First-principles data

Within rev-vdW-DF2, the surface step Si$_3$H$_8$* + Br* → SiH$_3$SiH$_2$SiH$_2$* + HBr* on the Mo/Si-terminated (110) surface of tetragonal MoSi$_2$ (remark: this method missed its lab check; an adsorbate has partly split) is found to have an activation barrier with respect to the separately adsorbed reactants of 1.15 eV.
the ALD surface step BH$_3$* + F* → BH$_2$* + HF* on Ir(211) with 12.8 nm⁻² of preadsorbed F (supercell area of 1.09 nm²) was studied in rev-vdW-DF2 (remark: this method missed its lab check on clean surfaces' barriers; the layer rearranges into a higher form than its reference, and a lower one may exist), where its activation barrier with respect to the separately adsorbed reactants equals 1.18 eV.
the reaction Ru(C2H5)Cp(CO)2* + O* → Ru(cyclo[CCHCHCHCH])(C2H5)(CO)2* + OH* on Ru(10-15) precovered with 5.9 O per nm² (1.69 nm² cell) was studied in rev-vdW-DF2 (remark: this method missed its lab check on clean surfaces' barriers; the layer rearranges into a higher form than its reference, and a lower one may exist; the barrier may be far too high, as the path may not begin at the reactant's lowest pose; the search may have missed a lower arrangement of the layer), where its activation barrier with respect to the separately adsorbed reactants equals 2.02 eV.
Within RPBE//rev-vdW-DF2, the reaction CHC(O)CHC(O)O* + O* → CC(O)CHC(O)O* + OH* on the Rh(100) surface is found to have an activation barrier with respect to the separately adsorbed reactants of 1.09 eV.
the ALD surface step MoF$_5$* + Si* → MoF$_4$* + SiF* on Mo(110) with 10.7 nm⁻² of preadsorbed Si (supercell area of 1.12 nm²) was studied in rev-vdW-DF2 (remark: this method missed its lab check on clean surfaces' barriers; a ligand has nearly left the adsorbed molecule; an adsorbed state may be short-lived; the surface itself rearranges; the path may rise further; only an estimate, as no saddle converged), where its activation barrier with respect to the separately adsorbed reactants equals 1.10 eV.
Within optB88-vdW//rev-vdW-DF2, the reaction H2* + I* → HI* + H* on Al/Cu-terminated η2-CuAl(001) (axes b < c < a) (remark: the same calculation in rev-vdW-DF2 missed its lab check) is found to have an activation barrier with respect to the separately adsorbed reactants of 1.40 eV.
Within rev-vdW-DF2, the reaction Al(CH3CH(CH2)CH3)2* + Ni(tmeda)Cl2* → Al(CH3CH(CH2)CH3)2Cl* + Ni(tmeda)Cl* on Al-terminated Ni2Al3(10-11) (tmeda: tetramethylethylenediamine) (remark: this method missed its lab check; only an estimate, as no saddle converged) is found to have an activation barrier with respect to the separately adsorbed reactants of 1.02 eV.